DFT results

InGaZnO4 (amorphous, low density, 5.53 g/cm³), O atom (bonded to 3 In; 3.23 Å from the defect) at an O vacancy (charge 0; the missing O was bonded to 2 In and 2 Zn; nearest metals In at 1.6 Å, In at 1.9 Å, Zn at 2.4 Å, Zn at 3.1 Å and Ga at 3.6 Å) / HSE06 on r2SCAN geometries (remark: such values missed their lab check; a learned potential made the glass) / ¹⁷O C_Q: 4.15 MHz